{"compound": "bare Mo(110) surface", "system": "C atom (bonded to 3 H and N; 2.8 Å above the adsorbate-free surface's top heavy atom; one of 4 alike) of intact adsorbed Sn(NMe2)4, 0.89 nm⁻² coverage", "method": "r2SCAN+rVV10", "remark": "at best metastable, as a reacted form is lower", "d_min(C–H) [angstrom]": 1.10, "maximum C–H bond length [angstrom]": 1.11, "bonded C–N distance [angstrom]": 1.45}